With DFT-r2SCAN, we obtain for ZnSiN2(100) surface [I-42d, no. 122] a surface formation energy of 2.76 J/m².
Calculations on the (10-1) surface of Ca2MgCdS4 [P2/m] with r2SCAN+rVV10 yield a surface formation energy of 0.58 J/m².
With DFT-r2SCAN, we obtain for CsNaCa2Re2O10 [P4/nmm] a mass density of 4.46 g/cm3 and an energy of cohesion of 5.42 eV/atom.
Calculations on Cu8Ge3 [C2/m, no. 12] with DFT-r2SCAN yield a shear modulus G of 40 GPa and an elastic modulus (E) of 109 GPa.
Calculations on MgLaSiO4F [C2/c, no. 15] with r2SCAN+rVV10 yield a shear modulus G of 57.4 GPa and an elastic modulus (E) of 150 GPa.
Calculations on InGdTeO6 [P321, no. 150] with BEEF-vdW yield an atomic volume of 13.9 Å³ per atom.
Calculations on Be3Cd2Se5(30-1) surface [C2, no. 5] with r2SCAN+rVV10 yield a valence band maximum below the vacuum level of 6.13 eV.
With DFT-r2SCAN, we obtain for GaHfO3 [P-31m] an atomic volume of 15.1 Å³ per atom.